With HSE06+D3, we obtain for LaCuOSe in P4/nmm a formation energy per atom of -2.3 eV/atom.

Calculations on ScHO in F-43m with r2SCAN+D4 yield a formation energy per atom of -2.4 eV/atom.

With DFT (r2SCAN), we obtain for Ca3Rh2Ge3 in Cmcm a formation energy per atom of -0.8 eV/atom.

Calculations on NaCuO2 (sodium cuprate(III)) in C2/m with r2SCAN+rVV10 yield a formation energy per atom of -1.2 eV/atom.

With r2SCAN+rVV10, we obtain for KBeBr3 in C2/m a formation energy per atom of -1.5 eV/atom.

With DFT (r2SCAN), we obtain for MgF (magnesium monofluoride) in P4/nmm a formation energy per atom of -2.6 eV/atom.

With DFT (r2SCAN), we obtain for ScCo2Sn in Fm-3m a formation energy per atom of -0.4 eV/atom.

Calculations on MgHgIn in Imm2 with DFT (r2SCAN) yield a formation energy per atom of -0.1 eV/atom.

Calculations on TlGeI2Cl in Pm with r2SCAN+rVV10 yield a formation energy per atom of -0.6 eV/atom.

With DFT-PBEsol, we obtain for K2GeO3 in Cmc21 a formation energy per atom of -1.8 eV/atom.

With r2SCAN+rVV10, we obtain for Cu2ZnGeTe4 in I-4 a formation energy per atom of -0.2 eV/atom.

With r2SCAN+D4, we obtain for WSF4 in I4mm a formation energy per atom of -2.3 eV/atom.

With DFT (r2SCAN), we obtain for Tm2Ag4Zn3 in Fmmm a formation energy per atom of -0.3 eV/atom.

Calculations on Li2MgH4 in Pbam with DFT (r2SCAN) yield a formation energy per atom of -0.4 eV/atom.

With HSE06+D3, we obtain for KTaTe2 in P63/mmc a formation energy per atom of -0.7 eV/atom.

Calculations on CaNH in R3m with r2SCAN+rVV10 yield a formation energy per atom of -0.9 eV/atom.

Calculations on Li16Sr6AgSi6 in Fm-3m with DFT (r2SCAN) yield a formation energy per atom of -0.3 eV/atom.

Calculations on AcSbO in P4/nmm with r2SCAN+rVV10 yield a formation energy per atom of -2.5 eV/atom.

With DFT (r2SCAN), we obtain for Sr2LaGa2N3 in I4/mmm a formation energy per atom of -0.9 eV/atom.

Calculations on Ti2GeC MAX phase in P63/mmc with DFT (r2SCAN) yield a formation energy per atom of -0.9 eV/atom.

Calculations on 211 MAX phase Lu2SnC with DFT (r2SCAN) yield a formation energy per atom of -0.7 eV/atom.

With r2SCAN+rVV10, we obtain for TlBiTe2 (thallium bismuth telluride) in I41/amd a formation energy per atom of -0.3 eV/atom.

Calculations on Li3Pa7P6S10 in P1 with r2SCAN+rVV10 yield a formation energy per atom of -1.5 eV/atom.

With r2SCAN+rVV10, we obtain for K2YSbSe4 in P2/m a formation energy per atom of -1.4 eV/atom.